DFT results

4H-SiC (P63mc), Cr on C's site, 4H polytype, quasi-cubic (k) C site, charge +1, 3 unpaired electrons, Cr relaxed off the site, like an interstitial beside a vacancy by r2SCAN → distance of the chromium atom from its nominal lattice position 1.32 Å